Computed values

We ran r2SCAN+rVV10 on a full inhibitor layer of octylphosphonic acid (bound by OctPO3H2 → PC8H18O3* + ½ H2) on bare Ru(0001) (1.57 nm² cell, 5.7 molecules per nm²) (remark: some protons have moved) and found that its mean d_O-Ru at the adsorbate-surface interface is 2.17 Å, its average total Bader charge of the largest chemisorbed fragment of a molecule is -0.60 e and its Δμ per cell vs. the uninhibited surface (positive for positive end outward) is 1.97 e Å.